Calculated properties

Compound & Symmetry & System & Theory & Remark & Result \\
\hline
ZnPt10OsNi4 & P4/mmm, no. 123 & (100) facet & r²SCAN & - & surface energy γ 2.12 J m⁻² \\
Zn8MgP2Se6 & Imm2, no. 44 & - & DD-RSH-CAM with spin-orbit coupling & - & calculated energy band gap 2.57 eV \\
Ga2HfSe4 & P3m1 & - & HSE & - & volume per atom 28.3 Å³/atom \\
AgYBr2Cl2 & Cmmm, no. 65 & - & HSEsol & - & calculated Eg^dir 3.74 eV; mass density 4.11 g/cm^3; energy relative to competing phases 66 meV per atom \\
α-quartz GeO2 & P3_221, no. 154 & (0001) facet & r²SCAN & - & surface energy γ 0.84 J m⁻² \\
Cd2ZnSe3 & Imm2 & - & HSE & - & volume per atom 26.9 Å³/atom \\
GaNi3Sc2 & P6_3/mmc, no. 194 & - & GGA-PBEsol & - & mass density 6.69 g/cm^3; energy relative to competing phases -18 meV per atom; Fermi-level density of states 0.70 per eV per atom \\
BeZnCdSe3 & C222_1, no. 20 & - & r²SCAN+rVV10 & - & magnetization M 0.00 μB/atom \\
Ta32Se5S8 & C2/m & - & r²SCAN+rVV10 & - & mass density 13.52 g/cm^3; energy relative to competing phases 41 meV per atom; Fermi-level density of states 0.46 per eV per atom \\
BiSbO3 & Pna2_1, no. 33 & - & HSE & - & calculated energy band gap 3.42 eV \\
CaMgW2O8 & P21/c & - & PBE0 & - & calculated energy band gap 7.22 eV \\
Al2MgTe4 & P-3m1, no. 164 & - & r²SCAN & - & bulk modulus 21 GPa \\
Cd2MgO3 & C2/m, no. 12 & - & the study of doping limits (r²SCAN, against HSE06's band edges) & - & p-type dopability limit above the valence band edge 0.42 eV; n-type pinning energy below the CBM -0.99 eV \\
Sc12K2Ge3PS11 & C2, no. 5 & - & r²SCAN & - & modulus of rigidity 39 GPa; Young's modulus 96 GPa \\
AcSi & Cmcm, no. 63 & - & r²SCAN & - & E_f -0.65 eV per atom \\
B2As3S2 & P3, no. 143 & - & r²SCAN+rVV10 & - & volume per atom 19.5 Å³/atom \\
MnNi2Pt3 & P4/mmm & (201) surface & r²SCAN & - & surface energy γ 2.28 J m⁻² \\
Ca6Ag2SbTe9 & P-31m & - & r²SCAN & - & magnetization M 0.00 μB/atom \\
Sn9PbO20 & P2/m, no. 10 & - & HSE & - & calculated energy band gap 2.47 eV \\
Cu2SiSe3 & Cc & - & r²SCAN & - & volume per atom 20.7 Å³/atom \\
Th2CsAs2P & P-3m1, no. 164 & - & r²SCAN & - & mass density 6.65 g/cm^3; energy relative to competing phases 7 meV per atom; atomization energy per atom 4.94 eV per atom \\
TlInCl2 & P213 & (210) surface & r²SCAN+rVV10 & - & surface energy γ 0.25 J m⁻² \\
Ti3GaN3 & P4/nmm, no. 129 & (001) facet & r²SCAN & - & electron work function 3.94 eV \\
Al2MgCaLi2N4 & P1, no. 1 & - & r²SCAN & - & E_f -1.12 eV per atom \\
CaSrN & F-43m, no. 216 & - & vdW-DF-cx & - & volume per atom 25.2 Å³/atom \\
MoGeSi & Pnma & interstitial H & r²SCAN & - & binding energy for single-H insertion -0.93 eV; volume occupied by a single inserted H atom 3.1 Å3; change in total magnetization of the cell upon insertion of one H atom 0.00 Bohr magnetons \\
Si33C31 & P-43m, no. 215 & (111) facet & r²SCAN & may be polar & surface energy γ 3.56 J m⁻² \\
FeLiSiO4 & Pnma, no. 62 & (101) facet & r²SCAN & - & surface energy γ 1.03 J m⁻² \\
Mg2Cu6Na4As4S13 & I-42m, no. 121 & - & HSE & - & volume per atom 22.6 Å³/atom \\
Cu4PtLa & F-43m, no. 216 & (111) facet & r²SCAN & - & surface energy γ 1.24 J m⁻² \\
SrCaAgIO6 & Pc & (101) surface & r²SCAN & - & surface energy γ 0.79 J m⁻² \\
MgHg2Cd8ReS12 & P1 & - & r²SCAN+rVV10 & - & bulk modulus 57 GPa \\